Compound	System	Method	Remark	Result
amorphous Al2O3 on the (-201) surface of β-Ga2O3	O atom (bonded to 3 Al at 1.74 to 1.99 Å; 2.0 Å from the defect's centre; 4.1 Å into the amorphous Al2O3 from the interface) at an O vacancy (charge +2; 2.6 Å into the amorphous Al2O3 from the interface) in a stack	PBEsol ΔSCF on HSE06 geometries	atoms' shifts narrowly missed their lab check; one small model of the interface; the glass has partly ordered; includes a wider rearrangement of the stack; includes this model's interface dipole	O 1s binding-energy shift (ΔE_B) with respect to the average line in the β-Ga2O3 without the defect 0.77 eV; initial-state part of the O 1s shift (relative to the mean line inside the β-Ga2O3 without the defect) -0.22 eV; final-state (screening) part of the O 1s shift (relative to the mean line inside the β-Ga2O3 without the defect) 0.99 eV
all-amorphous Al2O3-on-In3GaZn2O8 stack	O atom (bonded to 3 Al at 1.77 to 1.88 Å; 2.4 Å from the defect's centre; 2.7 Å into the amorphous Al2O3 from the interface) at an O vacancy (charge +2; 3.3 Å into the amorphous Al2O3 from the interface) in a stack	r2SCAN ΔSCF on HSE06 geometries	atoms' shifts narrowly missed their lab check; one small model of the interface; includes a wider rearrangement of the stack	core-level shift (CLS) of O 1s from its mean binding energy inside the pristine (defect-free) amorphous Al2O3 1.20 eV
amorphous ZrO2 on amorphous Al2O3	O atom (bonded to 3 Zr at 2.04 to 2.21 Å; 2.0 Å from the defect's centre; 1.0 Å into the amorphous ZrO2 from the interface) at an O vacancy (charge +1; spin moment 1 μB; 1.8 Å into the amorphous ZrO2 from the interface) in a stack	PBEsol ΔSCF on HSE06 geometries	atoms' shifts narrowly missed their lab check; one small model of the interface; the mean of any spin-split line	ΔBE (O 1s, same atom, with defect minus without) 0.43 eV
In-Ga-Zn oxide (amorphous, 1:4:1 metal atomic ratio)	O atom (of a hydroxyl; neighbours Ga at 1.93 Å (which has 4 O), Zn at 1.95 Å (4 O); H at 0.981 Å; 0.98 Å from the defect) at an O vacancy holding two H (charge +2; as one H on metal and a hydroxyl; the missing O was bonded to 2 Ga and 1 Zn; nearest metals Ga at 1.9 Å, Ga at 2.2 Å, Zn at 2.6 Å, Ga at 3.0 Å and Ga at 3.6 Å)	HSE06 ΔSCF on r2SCAN geometries	a learned potential made the glass; without the cell's charged background, about 0.2 eV higher per unit of positive charge	O 1s chemical shift in binding energy, referenced to the average of all O sites in the defect-free film 1.88 eV
bare CoSi2(111), ending in a Si-Co-Si trilayer	O atom (in O3Ru; bonded to Ru, and to Si of the surface; O-Ru 2.10 Å, O-surface Si 1.58 Å) of reacted RuO4 (split into O3Ru (on Co and Si) and O (on Co and Si)), coverage 0.91 per nm²	RPBE ΔSCF on r2SCAN+rVV10 geometries	not checked against measurements; other products may be lower	BE(O 1s) + Φ(adsorbate-free surface) − BE(O 1s, O bonded to Ru in RuO4 gas) -5.11 eV
a-HfO2 on monolayer WSe2	O atom (bonded to 3 Hf at 2.00 to 2.20 Å; 1.1 Å from the defect's centre; 3.4 Å into the amorphous HfO2 from the interface) at an O vacancy (charge +2; 4.2 Å into the amorphous HfO2 from the interface) in a stack	r2SCAN ΔSCF on HSE06+D3(BJ) geometries	atoms' shifts narrowly missed their lab check; one small model of the interface; atoms move off their sites	ΔBE (O 1s, same atom, with defect minus without) 1.47 eV
In-Ga-Zn oxide (amorphous, 3:2:1 metal atomic ratio)	O atom (neighbours In at 2.09 Å (which has 6 O), In at 2.20 Å (6 O), In at 2.23 Å (6 O), In at 2.53 Å (5 O); 2.5 Å from the defect) at an O vacancy holding two H (charge 0; as two H on metals; the missing O was bonded to 2 In and 1 Ga; nearest metals Ga at 2.0 Å, In at 2.0 Å, In at 2.2 Å, Ga at 3.2 Å and Ga at 3.4 Å)	r2SCAN ΔSCF	not checked against measurements; a learned potential made the glass	O 1s chemical shift in binding energy, referenced to the average of all O sites in the defect-free film -0.72 eV
amorphous In-Zn oxide (In:Zn = 2:1)	O atom (of a hydroxyl; neighbours In at 2.13 Å (which has 5 O), Zn at 2.25 Å (4 O), In at 2.28 Å (6 O); H at 1.018 Å; 1.02 Å from the defect) at interstitial H (charge +1; as a hydroxyl; nearest metals In at 2.5 Å, In at 2.6 Å, Zn at 2.7 Å, In at 2.8 Å and Zn at 2.9 Å)	HSE06 ΔSCF on r2SCAN geometries	a learned potential made the glass; without the cell's charged background, about 0.2 eV higher per unit of positive charge	O 1s chemical shift in binding energy, referenced to the average of all O sites in the defect-free film 1.44 eV
amorphous In-Zn oxide (In:Zn = 1:5)	O atom (neighbours Zn at 1.95 Å (which has 4 O), Zn at 1.98 Å (4 O), In at 2.13 Å (5 O), In at 2.28 Å (5 O); 2.48 Å from the defect) at an O vacancy (charge 0; the missing O was bonded to 2 In and 2 Zn; nearest metals Zn at 1.7 Å, In at 1.9 Å, In at 2.3 Å, Zn at 2.3 Å and Zn at 2.9 Å)	HSE06 ΔSCF on r2SCAN geometries	not checked against measurements; a learned potential made the glass; it may ionize in a larger cell	O 1s chemical shift in binding energy, referenced to the average of all O sites in the defect-free film 0.17 eV
all-amorphous Al2O3-on-SiO2 stack	O atom (bonded to 3 Al at 1.78 to 1.88 Å; 2.5 Å from the defect's centre; 3.1 Å into the amorphous Al2O3 from the interface) at an O vacancy (charge 0; 3.7 Å into the amorphous Al2O3 from the interface) in a stack	HSE06 ΔSCF	atoms' shifts narrowly missed their lab check; one small model of the interface	ΔBE (O 1s, same atom, with defect minus without) -0.02 eV
amorphous In-Ga-Zn oxide (In:Ga:Zn = 2:1:3)	O atom (neighbours In at 2.06 Å (which has 6 O), In at 2.09 Å (6 O), In at 2.16 Å (6 O); 3.84 Å from the defect) at an O vacancy holding one H (charge -1; as H on metal; the missing O was bonded to 1 In and 3 Zn; nearest metals In at 1.6 Å, Zn at 2.0 Å, Zn at 2.0 Å, Zn at 2.2 Å and Zn at 3.1 Å)	HSE06 ΔSCF on r2SCAN geometries	not checked against measurements; a learned potential made the glass; it may ionize in a larger cell; metals trap two of the electrons, and in HSE06 such forms are almost never as stable as charge +1; without the cell's charged background, about 0.2 eV higher per unit of positive charge	O 1s chemical shift in binding energy, referenced to the average of all O sites in the defect-free film -0.97 eV
clean (001)-oriented monoclinic HfO2 surface	O atom (bonded to C; 3.7 Å above the adsorbate-free surface's top heavy atom) of intact adsorbed Mo(CO)6, coverage 0.95 × 10¹⁴ cm⁻²	PBEsol ΔSCF on r2SCAN+rVV10 geometries	not checked against measurements; the surface is metastable, as it has a lower form; a bond of the surface opens	shift in O 1s binding energy from O bonded to C in gaseous hexacarbonylmolybdenum -0.93 eV
hydroxyl-terminated wurtzite ZnO(0001) with bridging OH at a surface density of 5.6 nm⁻²	O atom (bonded to C; 3.7 Å above the adsorbate-free surface's top heavy atom; one of 3 alike) of intact adsorbed Mo(CO)6, coverage 0.92 × 10¹⁴ cm⁻²	HSE06 ΔSCF on r2SCAN+rVV10 geometries	not checked against measurements; the slab has an unscreened polarization field; a bond of the surface opens	shift in O 1s binding energy from O bonded to C in gaseous hexacarbonylmolybdenum -3.49 eV
a-SiO2 carrying 2.1 trimethylsilyloxy groups and 2.1 OH per square nanometre	O atom (in C5H8O2; bonded to C, and to Si of the surface; accepting an H bond from O) of reacted acetylacetone (enol) (turned into C6H11O2 (with CH3 from the slab, on Si)), coverage 0.69 × 10¹⁴ cm⁻²	HSE06 ΔSCF on r2SCAN+rVV10 geometries	not checked against measurements; one small patch, and a learned potential made the glass; the surface is metastable, as it has a lower form; other products may be lower	O 1s XPS chemical shift from O bound to C in gas-phase acetylacetone (Hacac) -0.58 eV
clean (100)-oriented TiN surface	O atom (in C4H10AlO; bonded to C and Al, and to Ti of the surface) of the adsorbed product of the step AlMe2(OiPr) → AlMe(OiPr)* + Me*, coverage 0.86 × 10¹⁴ cm⁻²	PBEsol ΔSCF on r2SCAN+rVV10 geometries	not checked against measurements; the program warned about the relaxation's electronic state; the product may have lower forms; the hole is probably overscreened in this small cell	core-level O 1s binding-energy shift (relative to O bonded to C and Al in gaseous AlMe2(OiPr), after adding the adsorbate-free surface's work function) -1.54 eV
non-crystalline In-Ga oxide of metal composition In:Ga = 1:5	O atom (neighbours Ga at 1.85 Å (which has 4 O), Ga at 1.90 Å (4 O), Ga at 1.92 Å (5 O); 3.09 Å from the defect) at an O vacancy holding one H (charge -1; as H on metal; the missing O was bonded to 3 Ga; nearest metals Ga at 1.8 Å, Ga at 1.8 Å, Ga at 2.6 Å, Ga at 3.4 Å and Ga at 3.5 Å)	HSE06 ΔSCF on r2SCAN geometries	not checked against measurements; a learned potential made the glass; metals trap two of the electrons, and in HSE06 such forms are almost never as stable as charge +1; includes a lasting rearrangement of the glass; without the cell's charged background, about 0.2 eV higher per unit of positive charge	O 1s chemical shift in binding energy, referenced to the average of all O sites in the defect-free film -0.13 eV